Computed values

compound  symmetry  case  theory  result  lab value
silver Σ5(310) tilt boundary with copper and yttrium impurities  -  -  GGA-PBE  work of separation 1.81 J/m²; segregation energy -0.719 eV per solute; segregation energy of the least bound solute -0.244 eV; boundary expansion 1.66 Å  -
Al₃₂Ga₁₄B₂N₄₈:Sn at a strain of +1%  -  -  HSE (32% exact exchange)  energy over the unstrained binaries 78 meV per cation  -
PdLaGe  P6₃/mmc  -  r²SCAN  energy of formation -0.99 eV/atom  -
AlTl₂TeI₃  P1̄  -  r2SCAN+rVV10  density 5.66 g/cm³; energy above competing phases 43 meV/atom; cohesive energy 2.85 eV/atom  -
beta-Cu₄BaS₃  -  -  r²SCAN  net moment 0.00 μB/atom  -
RuCaSi  P4/nmm  -  r²SCAN  volume 20.0 Å³/atom  -
UO₂Cl₂  Pnma  -  r²SCAN  density 5.25 g/cm³; energy above competing phases -80 meV/atom; cohesive energy 5.37 eV/atom  density = 5.28 g/cm³
β-ZrNCl  -  -  r2SCAN+rVV10  energy of formation -2.19 eV/atom  -
Ca2Th5Si12  P6/mmm  -  r2SCAN+rVV10  volume 21.9 Å³/atom  -
AgBaAs  P6₃/mmc  -  GGA-PBE  density 6.25 g/cm³; energy above competing phases -89 meV/atom; cohesive energy 3.27 eV/atom; states at Fermi level 0.00 per eV per atom  -
InNi₂Sc₂  P4/mbm  -  r²SCAN  volume 16.9 Å³/atom  -
OsPa  Pm3̄m  -  GGA-PBE  volume 20.4 Å³/atom  -
CsLiH2  Cmce  ion: H, by: vacancy  the learned potential PET-MAD (on structures that it relaxed and DFT didn't)  migration barrier for H by vacancies, by a learned potential 0.31 eV; migration barrier for H by vacancies in all three directions, by a learned potential 0.95 eV  -
Mg2Cu3Si-type Co₃Mn₂Ge  -  -  r²SCAN  net moment 2.13 μB/atom  -
AlLa  Cmcm  -  GGA-PBE  net moment 0.00 μB/atom  -
ThNBr  P4/nmm  -  HSE06+D3  volume 20.1 Å³/atom  -
Al₇CuAs₈  F4̄3m  -  r²SCAN  energy of formation -0.47 eV/atom  -
half-Heusler SnNiTh  -  H interstitial (Hᵢ)  r²SCAN  binding energy of one added H atom -0.30 eV; volume that one added H atom takes up 3.1 Å³; change of the cell's net moment with one H atom added 0.00 μB  -
CuGa5Se8  P-42m  -  HSE06  calculated least direct gap 1.63 eV  -
Sc₅AuCu₄O₁₀  P1̄  -  HSE06  volume 13.0 Å³/atom  -
half-Heusler PtMgSb (111)  -  -  RPBE  adsorption energy of H by RPBE -0.32 eV; adsorption energy of CO by RPBE -0.99 eV; adsorption energy of H less that of CO by RPBE 0.67 eV  -
θ-Al₂Cu (112)  -  -  r²SCAN  surface energy 1.27 J/m2  -
PtNa₂H₆  Fm3̄m  -  DD-r2SCANH with spin-orbit coupling  calculated band gap 5.80 eV  -
TlGaCl4  I-42m  -  HSE06  calculated band gap 5.26 eV  -